| compound | space group | theory | remark | result |
|---|---|---|---|---|
| KCuSiC | P4mm | MS2 | - | conduction-band effective mass 0.40 m₀ |
| Cu2Fe3Ni3 | Cmmm | r2SCAN | doubtful: the cell and its end members may not have kept one structure | mixing enthalpy with respect to Cmmm Ni3Cu5 and Cmmm Ni3Fe5 19.03 meV atom⁻¹ |